{"compound": "InAl5As6", "space_group": "No. 5", "method": "EV93", "mean electronic relative permittivity": 8.992, "long-wavelength refractive index (mean over directions)": 2.999}
{"compound": "ordered AlP0.8Sb0.2", "space_group": "No. 8", "method": "EV93", "remark": "doubtful", "mean electronic relative permittivity": 8.276, "long-wavelength refractive index (mean over directions)": 2.877}
{"compound": "SnPbHgO2Cl2", "space_group": "No. 8", "method": "DFT (PBEsol)", "mean electronic relative permittivity": 5.713, "long-wavelength refractive index (mean over directions)": 2.390}
{"compound": "BaSeAs2O8", "space_group": "No. 12", "method": "DFT (PBEsol)", "mean electronic relative permittivity": 4.230, "long-wavelength refractive index (mean over directions)": 2.057}
{"compound": "Li2TlAsSeS3", "space_group": "No. 8", "method": "DFT (PBEsol)", "remark": "doubtful", "mean electronic relative permittivity": 7.470, "long-wavelength refractive index (mean over directions)": 2.733}
{"compound": "In2HfSiO7", "space_group": "No. 8", "method": "DFT (PBEsol)", "mean electronic relative permittivity": 3.748, "long-wavelength refractive index (mean over directions)": 1.936}
{"compound": "TlHgInBr6", "space_group": "No. 149", "method": "DFT (PBEsol)", "mean electronic relative permittivity": 4.574, "long-wavelength refractive index (mean over directions)": 2.139}
{"compound": "ordered Mg0.25Zn0.75S0.5Te0.25Se0.25", "space_group": "No. 6", "method": "DFT (PBEsol)", "remark": "doubtful", "mean electronic relative permittivity": 6.547, "long-wavelength refractive index (mean over directions)": 2.559}
{"compound": "MgHgZn6S4Se4", "space_group": "Fmm2", "method": "DFT (PBEsol)", "remark": "doubtful", "mean electronic relative permittivity": 6.918, "long-wavelength refractive index (mean over directions)": 2.630}
{"compound": "Ga2Si2O7", "space_group": "C2/m", "method": "DFT (PBEsol)", "mean electronic relative permittivity": 3.463, "long-wavelength refractive index (mean over directions)": 1.861}
{"compound": "Sc2In3AlN6", "space_group": "No. 157", "method": "DFT (PBEsol)", "mean electronic relative permittivity": 6.663, "onset of strong absorption (10 per μm) [eV]": 3.083, "reflectance at 589 nm [%]": 22.65, "refractive index at 589 nm": 2.797, "refractive index at 193 nm": 1.919, "extinction coefficient at 193 nm": 1.854}
{"compound": "Cs2KInF4", "space_group": "Cm", "method": "DFT (PBEsol)", "mean electronic relative permittivity": 2.764, "long-wavelength refractive index (mean over directions)": 1.663}